Calculated properties

| Compound | Symmetry | Case | Method | Remark | Result |
|---|---|---|---|---|---|
| tetragonal (P42/nmc) ZrO2 with Sr on 3.12% of the cation sites and compensating vacancies on 1.56% of the O sites | - | clamped to the polar phase's (001) plane at 0% biaxial strain, in its own lowest orientation, one quasi-random Zr31SrO63 cell | r2SCAN meta-GGA | the same calculation in r2SCAN+rVV10 missed its lab check; the tetragonal cell is distorted, and is tetragonal only on average; functionals disagree widely | mean static k value at fixed strain 35.6; static εzz at fixed strain, z along the film normal and the fourfold axis normal to z 45.7; lowest principal static dielectric constant at constant strain 19.7; second-largest principal static permittivity at constant strain 40.8; maximum principal static dielectric constant, strain-clamped 46.3 |
| beryllium- and hafnium-codoped wurtzite AlN, with 12.5% and 12.5% of cation sites occupied, respectively | - | zero pressure, one Al36Be6Hf6N48 SQS | r2SCAN+rVV10 | not checked against measurements | unit-cell dimension a 3.153 angstrom; c-axis lattice constant 4.909 angstrom |
| alpha-Al2O3 | R-3c | pair made of an Al-site vacancy and interstitial H, charge 0, spin 1, about C1 symmetry, nucleus: O with 3 Al at 1.87 to 1.96 Å, 2.98 Å from the atom with the most spin | DD-PBE0 on HSE06 geometries | the ground state is unsure | isotropic ¹⁷O HFCC -26.9 MHz; A_dip(¹⁷O) (A∥ = A_iso + 2A_dip) -62.5 MHz; ¹⁷O nuclear quadrupole coupling e²Qq/h -13.8 MHz; ∫(ρ↑ − ρ↓) dV over the atom's Voronoi cell 0.809 electrons |
| chlorine-on-oxygen substitutional defect in InGaZnO4 (amorphous) | - | where the removed O had bonds to Zn (1.97 Å), Ga (2.01 Å) and In (2.11 and 2.54 Å) | DD-PBE0 | a learned potential made the glass; not checked against measurements; one site in one model; includes a lasting rearrangement of the glass | E_CBM - E(+/-) -0.42 eV |